According to r²SCAN+rVV10, a 5-layer stack of BN in Ab Bc Cb Bc Ab stacking (sites labeled bottom to top, uppercase for anions and lowercase for cations) has a separation of the closest atomic planes of layers 1 and 2 (numbered bottom to top) of 3.278 Å, a separation of the closest atomic planes of layers 2 and 3 (numbered bottom to top) of 3.272 Å, a separation of the closest atomic planes of layers 3 and 4 (numbered bottom to top) of 3.272 Å and a separation of the closest atomic planes of layers 4 and 5 (numbered bottom to top) of 3.278 Å.